Computed values

The Ga self-interstitial (Ga_i) in InGaZnO4 [P2/m] (Ga/Zn row ordering, q = +1, In site with 6 In–O bonds of 2.15–2.21 Å) was studied in DFT-r2SCAN (remark: such values missed their lab check; metastable, as the same atoms form a lower defect), where its average change in oxygen 1s binding energy from its perfect-crystal value for 2 atoms 2.3 Å from the defect center (initial-state approximation) equals 0.55 eV, its O 1s XPS binding energy shift from the pristine host (initial-state approximation, one atom 2.4 Å away from the defect center) equals 0.55 eV, its average change in oxygen 1s binding energy from its perfect-crystal value for 2 atoms 2.5 Å from the defect center (initial-state approximation) equals 0.33 eV, its O 1s XPS binding energy shift from the pristine host (initial-state approximation, one atom 2.6 Å away from the defect center) equals 0.34 eV, its O 1s XPS binding energy shift from the pristine host (initial-state approximation, one atom 3.1 Å away from the defect center) equals 1.09 eV and its O 1s XPS binding energy shift from the pristine host (initial-state approximation, one atom 3.3 Å away from the defect center) equals 1.00 eV.

Within r²SCAN+rVV10, Si dangling bond back-bonded to one Ge, one O and one Si near the interface of HfO2/SiO2 on Si0.75Ge0.25(001) pseudomorphically strained to Si (0.6 Å into the Si0.75Ge0.25 from interface 1, the upper (001) face of Si0.75Ge0.25 against SiO2, total charge 0, reaction: among the atoms of Si-Cl + H2O, a step that breaks Si-Cl and O-H and forms Si-O, Hf-Cl and O-H) (remark: one path at one site in one model; a more direct path may be much lower; not checked against measurements) is found to have an energy of the transition state with respect to a lone neutral passivated site and a free H2O molecule of 1.84 eV.

Within ωB97X-D3(BJ), gaseous Bi(NMe2)3⁻ (doublet, anion of: tris(dimethylamido)bismuth) is found to have a ZPE correction of 6.552 eV.

the gas-phase reaction Sr(thd)2 → Sr(thd) + thd (thd: 2,2,6,6-tetramethyl-3,5-heptanedionato) was studied in PBE0-D3(BJ), where its R(Sr-O_LG) in the reactant, LG = leaving group equals 2.367 Å, its Σ(Wiberg-Mayer bond orders) to the leaving ligand equals 0.28, its QTAIM charge of the leaving ligand in the reactant equals -0.85 e and its electronic dissociation energy to frozen fragments equals 533 kJ mol⁻¹.

Within G0W0@r²SCAN + r²SCAN relaxation energies, Ni at an interstitial site (Ni_i) in bixbyite In2O3 [Ia-3] (remark: a lower state may be missing; less sure for a partly filled d or f shell; a charge may not be stable; an unsure finite-size correction; the carriers may be the host's own; the host's gap may be too narrow; not converged with the cell's size; not checked against measurements) is found to have a (+4/+3) charge transition level above the VBM of 0.18 eV.

PF3 adsorbed on Ru/Si-terminated CsCl-type RuSi(110) was studied in detailed balance with unit sticking on r²SCAN+rVV10//rev-vdW-DF2 (remark: the same calculation in rev-vdW-DF2 missed its lab check on binding energies), where its log10 of the thermal desorption rate constant k_des in s⁻¹ at 200 °C equals -2.5, its log10 of the thermal desorption rate constant k_des in s⁻¹ at 300 °C equals 0.8 and its log10 of the thermal desorption rate constant k_des in s⁻¹ at 400 °C equals 3.1.

Within HSE06 ΔSCF, a Si atom (bonded to 4 Si at 2.35 to 2.36 Å; 8.7 Å into the Si from the interface) in a stack of nitrided Si(001)/SiO2 stack (remark: atoms' shifts narrowly missed their lab check; one small model of the interface; the frozen core made Si's shifts 12% too large in test molecules) is found to have a Si 2p XPS peak shift towards higher binding energy from the average position inside the elemental silicon of 0.00 eV.

Within CCSD(T)//ωB97X-D3(BJ), the splitting of a free (CF3)2CHOH molecule into neutral CF3CH(O)CF3 and H fragments (parent molecule: hexafluoroisopropanol) (remark: not checked against measurements) is found to have a bond dissociation energy D_0 of 4.71 eV.